Simulation summary

According to rVV10, MoSSe [#31] has a softest optical mode frequency at q = 0 (negative if unstable) of 22.55 cm⁻¹.
According to r2SCAN, Cd6Be2Se5Te3 [P3m1] has a heat of formation of -0.6 eV per atom.
At the MACE-MPA-0 (machine-learned potential) level, SrCaAg₂Ga₂ [#164] shows a cell volume per atom of 25 Å3/atom.
At the LDA level, Ru4AlSn3 [Im-3m] shows a computed bandgap energy of 0.0 eV.
According to GW (G0W0 from PBEsol), TiSi₂C₃ [#156] (pressurized to 20 GPa) has a computed bandgap energy of 1.7 eV.
At the PET-OMat-S (machine-learned potential) level, HgIn₄As₄Se [#160] (remark: without LO-TO splitting) shows a top zone-centre optical mode of 208 cm⁻¹.
At the PBEsol on HSE06 bands + spin-orbit coupling level, YInN2 [I-42d] shows a directionally averaged electron mobility at 300 K of 405.4 cm² V⁻¹ s⁻¹, a mobility of electrons within the basal plane at T = 300 K of 396.9 cm² V⁻¹ s⁻¹ and an electron mobility (∥ c, 300 K) of 422.6 cm² V⁻¹ s⁻¹.
According to HSE06, Y₂Cu₆B [#225] has a computed bandgap energy of 0.0 eV.
At the r2SCAN level, MnRhF₆ [#148] (remark: not the ground state; doubtful: the run may have ended in a false, metastable or unconverged electronic or spin state) shows a softest optical mode frequency at q = 0 (negative if unstable) of -1288 cm⁻¹.
According to HSE06+D3(BJ), Sc₄O₄I₃Br [#8] has a heat of formation of -3.0 eV per atom.
According to PBEsol, Li₂SrO₂ [#164] has an electron effective mass of 0.73 m_0.
At the LDA level, stannite-type Cu₂HgGeS₄ (remark: doubtful: it includes the strain energy of another functional's geometry) shows a heat of formation of -0.4 eV per atom.
According to PBEsol, Ta3CuAl2 [P2/m] has a density of states within about 0.2 eV of the Fermi energy of 0.522 states/eV per atom, a Voigt–Reuss–Hill shear modulus of 65.03 GPa, a Young's modulus (Voigt–Reuss–Hill average) of 173.4 GPa, a directionally averaged bare plasma frequency of 4.539 eV, a ρ_0λ averaged over transport directions of 12.64 10⁻¹⁶ Ω m² and a Poisson's ratio (Hill) of 0.334.
At the AM05 level, LaLu2Zn [P4mm] shows a cell volume per atom of 26 Å3/atom.
According to PBEsol, GaAl₃AsSb₃ [#160] (-1.5% uniaxial deformation along [11̄00]) has a cell volume per atom of 27 Å3/atom.
According to HSE06, Mg₃Pt₄Zn [#139] has a softest optical mode frequency at q = 0 (negative if unstable) of 78.33 cm⁻¹.
At the PBEsol level, Ir₂ZnAl [#139] shows a density of states within about 0.4 eV of the Fermi energy of 0.325 states/eV per atom.
According to r2SCAN+SOC, MoIr₅ [#65] (pressurized to 16 GPa) has a density of states within about 0.2 eV of the Fermi energy of 0.660 states/eV per atom.
According to r2SCAN+SOC, CsMgAuSe₂ [#67] (lattice fixed to that of CsMgAuTe₂) has a computed direct gap E_g,dir of 2.315 eV.
At the BEEF-vdW level, WAlO₄ [#14] shows a density of states within about 0.4 eV of the Fermi energy of 0.501 states/eV per atom.
According to SevenNet-l3i5 (machine-learned potential), TaNi₂B₂ [#139] has a Voigt–Reuss–Hill shear modulus of 101.1 GPa, a Young's modulus (Voigt–Reuss–Hill average) of 268.9 GPa, a single-crystal elastic constant C11 of 377.8 GPa, a single-crystal elastic constant C12 of 195.4 GPa, a single-crystal elastic constant C13 of 215.3 GPa and a single-crystal elastic constant C33 of 355.2 GPa.
According to optB86b-vdW, W₂Ti [#63] has a density of states within about 0.2 eV of the Fermi energy of 0.865 states/eV per atom.
At the PBEsol level, Zr₃O [#167] (lattice fixed to that of Zr₃N) (remark: doubtful) shows an intrinsic resistivity at 300 K of 59 μΩ·cm.
At the HLE17 level, SrSnF₆ [#225] shows a computed bandgap energy of 6.8 eV.